compound  symmetry  case  method  remark  result  experimental value
In8Sr  I4/mmm  (100) face, 9.8 Å slab  LDA  doubtful: the cells may differ in a second way, such as a distortion that only some of them made, so their differences needn't come from the stated change  N(E) within ~0.2 eV of EF 0.468 states/eV per atom  -
Cd5MgSe6  R3  Te_Se center (site 2 of 4), substitution level 1/12  HSE  doubtful: it includes the strain energy of another functional's geometry  substitution energy 0.5 eV  -
Ru2SrO6  P-31m  (10-11) face, 6.8 Å slab  LDA  doubtful: it includes the strain energy of another functional's geometry  surface formation energy 1.0 J/m^2  -
Ba3Au4Cu2  C2/m  (010) surface, 6.9 Å film  r²SCAN  -  surface formation energy 0.7 J/m^2  -
NiPt2Ru3  Cm  (010) face, 6.8 Å slab  HSE03  doubtful  electron work function 4.6 eV  -
VTa4N5  P-6m2  neutral v_V center, 40-atom host supercell  PBEsol+DMFT  -  largest local d moment surviving at long times in the paramagnet 0.496 μB; maximum instantaneous local moment of a d shell 1.732 μB  -
MgHf4Zr5  P4/mmm  -  MACE-MPA-0 (machine-learned potential)  -  formation energy 0.0 eV per atom  -
wurtzite AlN  P63mc  Na substituting for Al, 1 in 24  r2SCAN50  doubtful: the run may have ended in a false, metastable or unconverged electronic or spin state  calculated largest energy gap near the Fermi level 3.329 eV; calculated energy gap between occupied and unoccupied states 0.000 eV; highest spin moment of any atom 0.660 μB  undoped AlN (2H, P63mc): band gap 6.2 eV (300 K)